Computed values

## FeCo3B4 in Pm, Cu substituting for Co (site 3 of 3), 8.33% Cu
DFT-r2SCAN results
lattice constant a: 3.924 Å
lattice constant b: 3.002 Å
lattice constant c: 5.253 Å
mean distance from the doped site to its 7 nearest neighbours: 2.174 Å
change in volume per atom: 0.711 %

## AuCu6Sn5 in P-6m2, neutral Sn interstitial, 36-atom cell, from the pure elements
AM05 results
remark: doubtful: it includes the strain energy of another functional's geometry
defect formation energy: -0.90 eV

## KAgF6 in R-3m, silver-site cadmium, 1/4 substitution
DFT-PBEsol results
net spin moment of the cell: 3 μB
largest spin moment on one atom: 0.385 μB

## Sc7Ga5Ge6O30 in P1
OFR2 results
remark: doubtful: it includes the strain energy of another functional's geometry
energy of mixing from Sc2GeO5 and Ga2GeO5 in the C2/c structure: 23.83 meV/atom